| formula | space group | method | remark | energy of formation [eV/atom] | experiment |
|---|---|---|---|---|---|
| Tl2VSiO5 | P4/nmm | PBE+U | - | -2.15 | - |
| YInOS<sub>2</sub> | #129 | optB88-vdW | - | -2.14 | - |
| SnBr2 | Pnma | r2SCAN+rVV10 | - | -1.04 | formation enthalpy = -63.6 kcal/mol (single crystal, 298 K) |
| HfSnPt<sub>2</sub>S<sub>8</sub> | #15 | PET-OMAD-S+D3(BJ) (machine-learned potential) | - | -0.77 | - |
| Ga3Al3P2Sb4 | Cm | r2SCAN | - | -0.31 | - |
| Sb<sub>3</sub>S<sub>4</sub> | #176 | PBEsol+D4+SOC | doubtful: it includes the strain energy of another functional's geometry | -0.16 | - |
| SrBaSb | #139 | vdW-DF-cx | doubtful: it includes the strain energy of another functional's geometry | -0.98 | - |
| LiNbIrAl | P-42m | SCAN | doubtful: it includes the strain energy of another functional's geometry | -0.70 | - |
| NbMoS<sub>4</sub> | #160 | RPA@r2SCAN | - | -1.12 | - |
| VNiAs | #62 | PBEsol | - | -0.47 | - |
| GeSi2C3 | P3m1 | PET-MAD-S 1.6 (machine-learned potential) | doubtful: it includes the strain energy of another functional's geometry | 0.57 | - |
| IrCu<sub>4</sub>Ag<sub>4</sub> | #139 | PBEsol | - | 0.22 | - |